First-principles data

[DFT-r2SCAN] LaBi3Ti3O12 (space group Pc): convex hull distance ΔE_hull = 0.0 meV atom⁻¹, atomisation energy per atom = 5.75 eV atom⁻¹, mass density = 7.50 g cm⁻³, DFT+SOC formation energy = -2.570 eV atom⁻¹